Calculated properties

When the point defect Ni(Y) in YOF (space group Pnma) (in the growth that favours it most) is calculated with r2SCAN with HSE06 band edges, the defect formation energy at the valence band maximum (q = +1) is 0.79 eV.

We ran r2SCAN with HSE06 band edges on the point defect La(Ba) in Ba3BO3P (space group P6_3/mmc) (site 2b at 0 0 0.25, in the growth that favours it most) (remark: further charges may be stable) and found that its defect formation energy at the valence band maximum (q = +1) is -1.00 eV and its defect formation energy at the valence band maximum (q = 0) is 1.21 eV.

We ran r2SCAN with HSE06 band edges on the point defect N(O) in MoLa2O6 (space group I4_1/acd) (site 32g at 0.17 0.08 0.84, in the growth that favours it most) (remark: further charges may be stable) and found that its defect formation energy at the valence band maximum (q = +2) is 0.36 eV.

When interstitial Si in BaSiN2 (space group Cmce) (in the growth that favours it most) is calculated with r2SCAN with HSE06 band edges (remark: further charges may be stable), the defect formation energy at the valence band maximum (q = +4) is 0.67 eV, the defect formation energy at the valence band maximum (q = +3) is 1.24 eV and the defect formation energy at the valence band maximum (q = +2) is 2.27 eV.

When S on O's site in tetragonal BaTiO3 (space group P4mm) (site 1b at 0.5 0.5 0.04, in the growth that favours it most) is calculated with r2SCAN with HSE06 band edges (remark: By its imaginary polar vibration the perfect crystal would distort at 0 K, and these numbers are for the undistorted form), the defect formation energy at the valence band maximum (q = +3) is -1.12 eV, the defect formation energy at the valence band maximum (q = +2) is -0.42 eV and the defect formation energy at the valence band maximum (q = +1) is 1.28 eV.

We ran r2SCAN with HSE06 band edges on the point defect Mg(Ca) in lime (CaO) (in the growth that favours it most) and found that its defect formation energy at the valence band maximum (q = +1) is 0.47 eV.

When the point defect Mg(Ba) in MgBaAsF (space group P4/nmm) (in the growth that favours it most) is calculated with r2SCAN with HSE06 band edges, the defect formation energy at the valence band maximum (q = 0) is 1.18 eV.

When the point defect Sm(Ba) in dolomite-type BaTiB2O6 (in the growth that favours it most) is calculated with r2SCAN with HSE06 band edges (remark: further charges may be stable; The perfect crystal gains by a distortion that a defect or a carrier set off in another calculation, so it is probably unstable at 0 K, and these numbers are for the undistorted form), the defect formation energy at the valence band maximum (q = 0) is 1.12 eV.

We ran r2SCAN with HSE06 band edges on the point defect O(N) in GaSr2GeN (space group P2_1/m) (in the growth that favours it most) (remark: further charges may be stable) and found that its defect formation energy at the valence band maximum (q = +1) is 0.50 eV and its defect formation energy at the valence band maximum (q = 0) is 0.98 eV.

We ran r2SCAN with HSE06 band edges on the point defect Cu(i) in alpha-Al2O3 (space group R-3c) (in the growth that favours it most) and found that its defect formation energy at the valence band maximum (q = +3) is -2.42 eV and its defect formation energy at the valence band maximum (q = +2) is -1.10 eV.

When W on Sn's site in rutile SnO2 (space group P42/mnm) (in the growth that favours it most) is calculated with r2SCAN with HSE06 band edges (remark: further charges may be stable), the defect formation energy at the valence band maximum (q = +2) is -4.72 eV.

When the point defect Sb(Ge) in ZrCaGeO5 (space group P-1) (in the growth that favours it most) is calculated with r2SCAN with HSE06 band edges, the defect formation energy at the valence band maximum (q = +1) is -1.55 eV, the defect formation energy at the valence band maximum (q = 0) is 2.15 eV and the defect formation energy at the valence band maximum (q = -1) is 5.29 eV.

We ran r2SCAN with HSE06 band edges on the point defect N(i) in VZn2N3 (space group Cmc2_1) (in equilibrium with the phases into which the crystal would decompose) and found that its defect formation energy at the valence band maximum (q = +3) is 1.33 eV and its defect formation energy at the valence band maximum (q = +2) is 1.02 eV.

We ran r2SCAN with HSE06 band edges on Br vacancy in La2NBr2F (space group Ibam) (in the growth that favours it most) and found that its defect formation energy at the valence band maximum (q = 0) is 0.43 eV.

When the point defect Co(Ti) in TiZrPb2O6 (space group R3m) (in the growth that favours it most) is calculated with r2SCAN with HSE06 band edges (remark: further charges may be stable), the defect formation energy at the valence band maximum (q = +3) is 0.41 eV.

When the point defect C(O) in GaZn2O2N (space group Cmc2_1) (in equilibrium with the phases into which the crystal would decompose) is calculated with r2SCAN with HSE06 band edges, the defect formation energy at the valence band maximum (q = +4) is 0.08 eV and the defect formation energy at the valence band maximum (q = +3) is 0.85 eV.

When the point defect Gd(Ba) in Ba3As2O8 (space group R-3m) (site 3a at 0 0 0, in the growth that favours it most) is calculated with r2SCAN with HSE06 band edges, the defect formation energy at the valence band maximum (q = +1) is -2.29 eV, the defect formation energy at the valence band maximum (q = 0) is 2.75 eV and the defect formation energy at the valence band maximum (q = -1) is 6.41 eV.

When Hf on Si's site in HfSnSi2O7 (space group C2) (in the growth that favours it most) is calculated with r2SCAN with HSE06 band edges (remark: further charges may be stable), the defect formation energy at the valence band maximum (q = 0) is 1.54 eV, the defect formation energy at the valence band maximum (q = -1) is 4.62 eV and the defect formation energy at the valence band maximum (q = -2) is 7.59 eV.

When the point defect Ge(i) in Sr3GeO5 (space group P4/ncc) (in the growth that favours it most) is calculated with r2SCAN with HSE06 band edges (remark: further charges may be stable), the defect formation energy at the valence band maximum (q = +3) is -1.77 eV and the defect formation energy at the valence band maximum (q = +2) is -1.02 eV.

We ran r2SCAN with HSE06 band edges on the point defect Cr(Nb) in Nb3Bi7O18 (space group P1) (site 1a at 0.83 0.64 0.79, in the growth that favours it most) and found that its defect formation energy at the valence band maximum (q = +1) is 0.03 eV, its defect formation energy at the valence band maximum (q = 0) is 1.11 eV, its defect formation energy at the valence band maximum (q = -1) is 2.51 eV and its defect formation energy at the valence band maximum (q = -2) is 4.12 eV.

When the point defect Pm(Ba) in tetragonal MoBaO4 (in the growth that favours it most) is calculated with r2SCAN with HSE06 band edges (remark: further charges may be stable), the defect formation energy at the valence band maximum (q = +1) is -3.68 eV and the defect formation energy at the valence band maximum (q = 0) is 0.58 eV.

We ran r2SCAN+rVV10 with HSE06 band edges on the point defect Nb(Ti) in ilmenite-type SnTiO3 (in the growth that favours it most) and found that its defect formation energy at the valence band maximum (q = +1) is -0.36 eV, its defect formation energy at the valence band maximum (q = 0) is 0.84 eV and its defect formation energy at the valence band maximum (q = -1) is 2.29 eV.

When the point defect W(Ta) in Aurivillius-phase Ta2Bi2SrO9 (space group Cmc2_1) (in the growth that favours it most) is calculated with r2SCAN with HSE06 band edges (remark: further charges may be stable), the defect formation energy at the valence band maximum (q = +1) is -2.35 eV, the defect formation energy at the valence band maximum (q = 0) is 0.71 eV and the defect formation energy at the valence band maximum (q = -1) is 4.68 eV.

We ran r2SCAN with HSE06 band edges on vanadium replacing Mg in MgSe2O5 (space group Pbcn) (in the growth that favours it most) and found that its defect formation energy at the valence band maximum (q = -3) is 12.95 eV.

When the point defect Mg(Hf) in HfMg2O4 (space group C2/m) (in the growth that favours it most) is calculated with r2SCAN with HSE06 band edges (remark: further charges may be stable), the defect formation energy at the valence band maximum (q = -1) is 4.43 eV and the defect formation energy at the valence band maximum (q = -2) is 6.44 eV.

We ran r2SCAN with HSE06 band edges on the point defect Gd(Zr) in Zr3GeO8 (space group I-42m) (site 2a at 0 0 0, in the growth that favours it most) and found that its defect formation energy at the valence band maximum (q = 0) is 2.08 eV and its defect formation energy at the valence band maximum (q = -1) is 2.74 eV.

When the point defect La(Ba) in Ba4Sb6O19 (space group I23) (in the growth that favours it most) is calculated with r2SCAN with HSE06 band edges (remark: further charges may be stable), the defect formation energy at the valence band maximum (q = +1) is -1.36 eV and the defect formation energy at the valence band maximum (q = 0) is 1.37 eV.

When the point defect C(Bi) in BiY3O3 (space group C2/m) (in the growth that favours it most) is calculated with r2SCAN with HSE06 band edges (remark: further charges may be stable), the defect formation energy at the valence band maximum (q = -1) is 0.38 eV.

We ran r2SCAN with HSE06 band edges on the point defect N(O) in low-temperature monoclinic BiPO4 (site 4e at 0.35 0.6 0.04, in the growth that favours it most) and found that its defect formation energy at the valence band maximum (q = +2) is -0.16 eV.

We ran r2SCAN with HSE06 band edges on interstitial Si in In2Si2O7 (space group C2/m) (in the growth that favours it most) and found that its defect formation energy at the valence band maximum (q = +2) is -1.01 eV.

We ran r2SCAN with HSE06 band edges on the point defect Nb(Zr) in orthorhombic Zr3N4 (site 4c at 0.07 0.25 0.12, in equilibrium with the phases into which the crystal would decompose) (remark: further charges may be stable) and found that its defect formation energy at the valence band maximum (q = +1) is -1.31 eV and its defect formation energy at the valence band maximum (q = 0) is 0.65 eV.

We ran r2SCAN with HSE06 band edges on the point defect Cl(O) in SnTi2O6 (space group P-31m) (in the growth that favours it most) (remark: further charges may be stable) and found that its defect formation energy at the valence band maximum (q = +1) is -0.76 eV.